With rev-vdW-DF2, we obtain for CHCHCHCC adsorbed on Mo(111) a shortest bond from adsorbate C to surface Mo of 2.12 Å, a longest C-C bond length within the adsorbate of 1.45 Å and a longest C-H bond length within the adsorbate of 1.12 Å.
Calculations on the band of the Si-H stretch of SiH bonded to three Si (one mode per cell) at the reacting site after the step O-H* + HfCl4 → O-HfCl3* + HCl on Si(100)-(2×1), with one OH and one H on each dimer, and every OH on the same side of the row (1.2 nm² cell) with rev-vdW-DF2 (remark: the product may have lower forms) yield a harmonic wavenumber of 2114 cm-1.
Calculations on TiO2:Al (rutile, 2 Al_Ti + 1 V_O in 8 f.u.) (most stable configuration found, (101)-oriented film at 50% of the strain needed to lattice-match SnO2, P1 symmetry, axes of the ideal rutile cell) with PBEsol on r²SCAN+rVV10 geometries (remark: this method missed its lab check) yield an optical permittivity along a of 5.34, an optical permittivity along b of 5.37 and an optical permittivity along c of 6.44.
With LAK + Boltzmann transport with a constant mean free path, we obtain for L10 PdCd (r2SCAN-relaxed structure) (remark: the same calculation in r2SCAN missed its lab check; the mean Hall coefficient's sign depends on the scattering that is assumed) an ordinary weak-field Hall coefficient at 295 K (negative if electron-like) (field along a) of -0.531 ×10⁻¹⁰ m³/C, an ordinary weak-field Hall coefficient at 295 K (negative if electron-like) (field along c) of 0.563 ×10⁻¹⁰ m³/C and an ordinary weak-field Hall coefficient at 295 K (negative if electron-like) (averaged over directions) of -0.166 ×10⁻¹⁰ m³/C.
With r2SCAN, we obtain for F_O in amorphous In-Ga oxide (In:Ga = 1:1) (at an O site originally bonded to Ga at 1.82 Å, In at 2.03 Å, Ga at 2.11 Å, Fermi level at the conduction band minimum, against ½F2 and ½O2) (remark: a learned potential made the glass; not checked against measurements; one site in one model) a formation energy (charge +1) of -1.08 eV.
With HSE06, we obtain for interstitial C in 4H-SiC in P63mc (net spin 0 μB at charge +2 and 1 μB at charge +1) (remark: such values missed their lab check) a relaxation energy (charge +2, from the geometry of charge +1) of 0.54 eV, a Huang Rhys factor (charge +2, from the geometry of charge +1) of 8.5, an effective phonon energy (charge +2, along the +2/+1 configuration coordinate) of 58 meV, a relaxation energy (charge +1, from the geometry of charge +2) of 0.53 eV, a Huang Rhys factor (charge +1, from the geometry of charge +2) of 8.0 and an effective phonon energy (charge +1, along the +2/+1 configuration coordinate) of 60 meV.
Calculations on a Zn atom (bonded to 5 O; 3.94 Å from the defect) at an O vacancy (charge 0; the missing O was bonded to 2 In and 1 Ga; nearest metals In at 1.5 Å, In at 1.6 Å, Ga at 2.9 Å, Ga at 3.1 Å and In at 3.4 Å) in amorphous In-Ga-Zn oxide (In:Ga:Zn = 3:1:2) with r2SCAN (remark: not checked against measurements; a learned potential made the glass; it may ionize in a larger cell; includes a lasting rearrangement of the glass; with the core hole its sign may differ) yield an initial-state Zn 1s binding-energy shift (relative to its element's mean in the defect-free film) of 0.09 eV and an initial-state Zn 1s binding-energy shift (relative to the same atom without the defect) of 0.10 eV.
With DD-RSH-CAM, we obtain for a magnesium interstitial defect (Mg_{i}) in α-As2Se3 a distance from the Mg atom to its nearest neighbour, Se (charge +2) of 2.66 Å and a distance from the Mg atom to its nearest neighbour, Se (charge 0) of 2.54 Å.
Calculations on interstitial-type H defect near the boundary of non-crystalline HfO2 on non-crystalline InGaZnO4 (1.0 Å from interface 2 in a-InGaZnO4, bonded to 1 O for q = +1 and to 1 Hf + 2 Zn for q = -1) with r2SCAN (remark: one site in one model; shallow levels aren't counted) yield a stable charge across the gap of amorphous InGaZnO4 of 1 e.
With HSE06 ΔSCF on r²SCAN geometries, we obtain for a fluorine interstitial defect neighboring silicon incorporated on the zirconium sublattice (F_{i}–Si_{Zr}) in monoclinic ZrO2 (charge -1, atom: Si with 1 F at 1.54 Å, 3 O at 1.60 to 1.63 Å and 1 Zr at 2.83 Å, part of the defect) (remark: such values missed their lab check; the frozen core may make Si's shifts 10 to 20% too large) a core-level Si 2p binding-energy shift (relative to Si on Zr's site at charge 0) of -0.42 eV.
Calculations on CH3CH2CH2CH2 adsorbed on the ScSi (010) face terminated by scandium and silicon (c axis shortest, b axis longest) with rev-vdW-DF2 (remark: this method missed its lab check) yield a formation energy (against CH4(g) and H2(g)) of 1.76 eV.
With rev-vdW-DF2, we obtain for an ordered monolayer of the alkyne C6H10 (R-C≡CH → RCC* + ½ H2, R = butyl) on bare Cu(100) (3.94 molecules per nm², 1 per cell) a number of gauche bonds in the tails of 0 per cell, a mean number of bonds to the surface of 6 per molecule and a mean bond length from the molecule's C to the surface's Cu of 2.13 Å.
With PBEsol, we obtain for randomly placed Si atoms on Ta sites in Ta2N in P-3m1 (6.1 per 100 lattice sites, or 9% of the Ta sites) (remark: many defects may have changed form on relaxing; a cell changed shape, which a film might not allow) a typical distance from Si to the nearest Si of 3.52 Å, a typical distance from Si to the nearest N of 2.51 Å, a typical distance from Si to the nearest Ta of 2.58 Å, a typical distance from N to the nearest N of 2.98 Å, a typical distance from N to the nearest Ta of 2.13 Å and a typical distance from Ta to the nearest Ta of 2.93 Å.
Calculations on antipolar orthorhombic (Pbca) HfO2 with Y on 12.5% of the cation sites and compensating vacancies on 3.12% of the O sites (stress-free, one quasi-random Hf28Y4O62 cell) with HSE06 on r²SCAN+rVV10 geometries (remark: not checked against measurements) yield an energy relative to the polar Pca21 phase of -1.5 meV per formula unit.
Calculations on an O atom (bonded to 1 In, 2 Ga and 1 Zn; 3.93 Å from the defect) at an O vacancy holding two H (charge +2; as one H on metal and a hydroxyl; the missing O was bonded to 2 In and 1 Zn; nearest metals In at 2.1 Å, In at 2.1 Å, Zn at 2.6 Å, Zn at 3.6 Å and Zn at 3.6 Å) in low-density amorphous structure of InGaZnO4 at 5.53 grams per cubic centimetre with r2SCAN (remark: not checked against measurements; a learned potential made the glass; without the cell's charged background, about 0.2 eV higher per unit of positive charge; with the core hole its sign may differ) yield an initial-state O 1s binding-energy shift (relative to its element's mean in the defect-free film) of 0.10 eV and an initial-state O 1s binding-energy shift (relative to the same atom without the defect) of 0.17 eV.
With DD-PBE0 on HSE06 geometries, we obtain for interstitial H next to interstitial O in HfZrO4 in Pc (polar orthorhombic phase, Hf and Zr in alternate (001) planes, charge 0, spin 1/2, about C1 symmetry, nucleus: Zr with 7 O at 2.10 to 2.24 Å, 3.6 Å from the atom with the most spin) (remark: this charge is never the stable one) a quadrupole coupling eQVzz/h of ⁹¹Zr of -15.8 MHz and a net spin on the atom (in its Voronoi cell) of 0.003 electrons.
With r2SCAN, we obtain for an O atom (bonded to 2 In and 2 Zn; to 1 In and 2 Zn without the defect; 3.28 Å from the defect) at an O vacancy (charge +2; the missing O was bonded to 4 In; nearest metals In at 2.3 Å, In at 2.4 Å, In at 2.5 Å, In at 2.6 Å and In at 3.6 Å) in amorphous In-Ga-Zn oxide (In:Ga:Zn = 3:1:1) (remark: not checked against measurements; a learned potential made the glass; without the cell's charged background, about 0.2 eV higher per unit of positive charge; with the core hole its sign may differ) an initial-state O 1s binding-energy shift (relative to its element's mean in the defect-free film) of 0.54 eV and an initial-state O 1s binding-energy shift (relative to the same atom without the defect) of 0.58 eV.
With rev-vdW-DF2, we obtain for the dissociation of adsorbed CHNH into adsorbed HCN and H on the N/Ti-terminated TiN(100) surface (remark: not checked against measurements) a reaction energy (each species adsorbed separately) of 0.96 eV.
With PBE0-D3(BJ)/SMD//B3LYP-D4 with 12 explicit outer waters, we obtain for the proton dissociation step [Ga(C2H7O7P2)(H2O)4]^2+ <=> [Ga(C2H6O7P2)(H2O)4]^+ + H^+ in water (ligand, in any protonation state: 1-hydroxyethane-1,1-diphosphonate) (remark: the same calculation in ωB97M-V/SMD missed its lab check; the method's mean absolute error on like measurements is 2.2 log units) a pKa at 25 °C of -2.3.
Calculations on the reaction PhPO3H2 → C6H6O3P* + H* (by O-H scission; PhPO3H2 = phenylphosphonic acid) on clean (110) facet of W (surface cell area 1.13 nm²) with optB88-vdW//r²SCAN+rVV10 (remark: not checked against measurements) yield a reaction energy (from the separated reactants to the adsorbed products, with the surface annealed) of -5.31 eV.
Calculations on the elementary step Ta(NH)Br3* → Ta(NH)Br2* + Br* on the N-terminated (10-11) surface of ε-phase TaN with rev-vdW-DF2 yield a Ta-Br distance in the transition state (breaking bond) of 3.09 Å, a magnitude of the transition state's imaginary frequency (rigid slab) of 39 cm-1, a net Bader charge on the adsorbate in the transition state of -0.91 e and a zero-point correction to the forward barrier of -0.01 eV.
Calculations on Heusler Ni2VAl (r2SCAN-relaxed structure) with r²SCAN + Boltzmann transport with a constant mean free path (remark: this method missed its lab check; the lattice has imaginary phonons at 295 K in one or more functionals) yield an ordinary weak-field Hall coefficient at 295 K (negative if electron-like) of 2.29 ×10⁻¹⁰ m³/C.
With r2SCAN, we obtain for a vacancy of O in α-quartz SiO2 in P3221 (net spin 1 μB at charge +1 and 0 μB at charge 0, in a metastable form at charge +1) (remark: one charge is never the lowest (negative U); this method missed its lab check) a transition level above valence band (+1/0) of 0.80 eV and a transition level below conduction band (+1/0) of 5.81 eV.
With LAK on r²SCAN geometries, we obtain for an O atom (bonded to 2 Ga and 1 Zn at 1.83 to 1.95 Å) in amorphous ternary oxide containing gallium and zinc in a mole ratio of 2 to 1 (quenched structure 2, no defects) (remark: such values missed their lab check; a learned potential made the glass) a quadrupole coupling C_Q of ¹⁷O of 4.41 MHz.
Calculations on the gas-phase ligand exchange IrF6 + Al(CH3)3 → Ir(CH3)F5 + Al(CH3)2F with transition-state theory with Eckart tunneling on PBE0-D3(BJ)//ωB97X-D3(BJ) (remark: not checked against measurements; in ωB97M-V at 300 °C it's limited by collisions, so only an upper bound; overstated, as the saddle lies below the reactants; the pair may be trapped as a complex; strong spin-orbit coupling is left out) yield a log10 of the rate constant in cm³ molecule⁻¹ s⁻¹ (100 °C, high-pressure limit) of -9.5, a log10 of the rate constant in cm³ molecule⁻¹ s⁻¹ (200 °C, high-pressure limit) of -9.5, a log10 of the rate constant in cm³ molecule⁻¹ s⁻¹ (300 °C, high-pressure limit) of -9.4 and a log10 of the rate constant in cm³ molecule⁻¹ s⁻¹ (400 °C, high-pressure limit) of -9.4.
With B3LYP-D4/C-PCM, we obtain for the intermediate in the aqueous cleavage of the Si-N bond of SiH-NH at a corner of the cage Si4(NH)6, whose other corners bear H (a cluster model of silicon nitride) by HF (3 further explicit waters, etchant at 1 mol/L, associative path; at this point: adduct) a Si-N distance (bond to the leaving group) of 2.231 Å, a Si-F distance (new bond) of 1.715 Å and an angle between the new bond and the bond to the leaving group of 171 degrees.
Calculations on the gas-phase reaction Nb2Cl10 → 2 NbCl5 with ωB97M(2)//PBE0-D3(BJ) (remark: not checked against measurements) yield a dissociation enthalpy at 298 K of 68.3 kJ/mol.
Calculations on the gas-phase reaction Rh(MeCp)(C2H4)2 + H2 → RhH(C2H4)2 + MeCpH with r²SCAN-D4//PBE0-D3(BJ) (remark: not checked against measurements) yield a reaction enthalpy at 298 K of 167.7 kJ/mol.
Calculations on phosphorus incorporated on the selenium sublattice (P_{Se}) in 2H-MoSe2 (chemical potentials referenced to the elemental phases) with rev-vdW-DF2 with HSE06 band edges (remark: not checked against measurements) yield a formation energy with Fermi level in mid gap of 0.88 eV and a most stable charge with Fermi level in mid gap of -1 e.
Calculations on a pair of neutral N and Ga atoms in vacuum (lowest-energy electronic solution found, vs. two non-interacting atoms) with scalar-relativistic ωB97M-V (remark: not checked against measurements) yield an interaction energy (0.125 Å apart) of 10349.9 eV, an interaction energy (0.15 Å apart) of 7455.8 eV, an interaction energy (0.2 Å apart) of 4226.1 eV, an interaction energy (0.25 Å apart) of 2638.8 eV, an interaction energy (0.3 Å apart) of 1777.7 eV and an interaction energy (0.35 Å apart) of 1243.3 eV.
With r2SCAN, we obtain for Gd- and Nb-codoped o-Hf0.5Zr0.5O2 (Pca2₁), Gd at 12.5% and Nb at 12.5% of the cation sublattice (zero stress, one Hf12Zr12Gd4Nb4O64 special quasirandom structure (SQS)) (remark: not checked against measurements; 4f levels left out) a computed band gap (counting any defect levels) of 3.49 eV.
With HISS + one-dimensional multiphonon theory with HSE06 coupling, we obtain for Ag on Ti's site in rutile TiO2 in P42/mnm (net spin 0 μB at charge +1 and 1 μB at charge 0) (remark: the same atoms are lower as another defect; depends on the cell's size; the host also self-traps holes; other routes probably dominate; such values missed their lab check badly, and real capture can be far faster) a direct multiphonon capture cross-section at 300 K (hole capture at charge 0) of 2.7e-18 cm².